DFT-PBE predicts that the (100) surface of T′-La2CuO4 in I4/mmm (8.0 Å film) has a γ_surf of 0.9 J m⁻².

PW91 gives a (111) slab of antifluorite magnesium germanide (7.4-Å-thick slab) (remark: doubtful: it includes the strain energy of another functional's geometry) a γ_surf of 0.6 J m⁻².

DFT-PBE gives a (001) film of CdIn2 (about 8 Å thick ({111} on the underlying cubic axes), with Sn for the outermost In) a work function of 4.0 eV.

vdW-DF-cx predicts that the Mg(In) defect in GaInO6Zn3 in No. 160 (1/4 substitution) (remark: doubtful: a missing or small moment may come from starting with too little spin, or none) has a total magnetization of the cell of 0.000 μ_B and a highest spin magnetic moment among all atomic sites of 0.000 μ_B.